Calculated properties

[a mean-field microkinetic model on r2SCAN+rVV10//rev-vdW-DF2 (worse than guessing on published processes)] thermal ALD of Mo on Mo(321) using MoO₂Cl₂ and H₂, doses: 10 Pa for 2 s then 100 Pa for 10 s, with 5 s purges (remark: this model missed its lab check; every site acts as a step edge in the model; saturation is unsure, as dense layers rebuild the surface; no growth of Mo, with solid MoO2 favoured; that may be false, as this functional puts deposition too far uphill): net Mo growth per cycle (100 °C) = 0.00 atoms/nm², net Mo growth per cycle (300 °C) = 0.00 atoms/nm², net Mo growth per cycle (400 °C) = 0.041 atoms/nm²